Computed values

DFT (PBEsol) predicts that the (100) surface of CuSe2 (copper diselenide) (#58) (12.4 Å film) has a density of states within about 0.2 eV of the Fermi level of 0.480 states/eV per atom.